Computed values

We ran r²SCAN with HSE06 band edges on SrVO3 on diamond(110) (remark: this method failed its lab check) and found that its electron barrier height is 3.45 eV and its hole barrier height is 1.85 eV.
When a Ta (110) (Im-3m)/TiGe2 (010) (Fddd) stack is calculated with r²SCAN+rVV10, the interface separation energy is 3.69 J/m², the shortest interatomic distance across the interface is 2.55 Å and the contact potential difference Φ(Ta) − Φ(TiGe2) is 0.20 eV.
We ran r²SCAN on Er5Ga3 on top of InAlP2 (001) and found that its interfacial energy per unit area (γ_int) is -1.50 J/m².
When a crystalline Nb3Zr gate on amorphous HfO2, interfacial oxygen 7 nm⁻² is calculated with r²SCAN with HSE06 band edges (remark: a learned potential made the glass; doubtful), the hole barrier height is 4.507 eV.
When Cu(001) on BiOCl(001) (matlockite structure) is calculated with r²SCAN+rVV10 (remark: this method failed a lab check: a work of adhesion's change between two substrates), the work of interfacial separation per unit area is 0.53 J/m², the work of adhesion (capped at twice the metal surface energy) is 0.53 J/m² and the θc is 138 deg.
We ran r²SCAN+rVV10 on I41md NbP(103) on C2/c Ta2O5(110) and found that its shortest interatomic distance across the interface is 2.11 Å and its interface dipole Δ is 0.32 eV.
When YIr2 (110) (Fd-3m) deposited on ZnSnSb2 (110) (I-42d) is calculated with r²SCAN+rVV10 with HSE06 band edges (remark: this method failed a lab check: a barrier's change between two metals on one substrate), the electron barrier height is 0.18 eV and the hole barrier height is 0.18 eV.
We ran HSE06 with spin–orbit coupling on the Sn0.03125Si0.96875–Ge0.53125Si0.46875 heterointerface grown on Si(001) and found that its CBM of Ge0.53125Si0.46875 relative to Sn0.03125Si0.96875 is 0.199 eV, its VBM of Sn0.03125Si0.96875 relative to Ge0.53125Si0.46875 is -0.412 eV, its computed band gap of Sn0.03125Si0.96875 is 0.971 eV and its computed band gap of Ge0.53125Si0.46875 is 0.758 eV.